compacted SiO2 glass, one Kr atom, at one cell's lowest site, centred 2.97 Å from the nearest atom of the undisturbed glass, closest contact Kr to O 3.09 Å, at rest; r2SCAN+rVV10 (remark: the glass is a bond-switching model); highest harmonic vibrational wavenumber of the guest in the rigid glass 90 cm-1; harmonic vibrational frequency of the guest's 2nd highest mode with the glass atoms frozen 70 cm-1; 3rd highest guest harmonic frequency in the frozen-host approximation 50 cm-1
amorphous organosilicate dielectric (SiCOH) averaging 0.67 methyl groups per silicon atom (simulated as Si27C18O45H54), one Ne atom, at one cell's bottleneck, in a ring of 13 Si and 13 O atoms, centred 1.42 Å from the nearest atom of the undisturbed glass, closest contact Ne to H 2.31 Å, at the transition state; r2SCAN+rVV10 (remark: the glass is a bond-switching model); highest harmonic vibrational wavenumber of the guest in the rigid glass 160 cm-1; harmonic vibrational frequency of the guest's 2nd highest mode with the glass atoms frozen 80 cm-1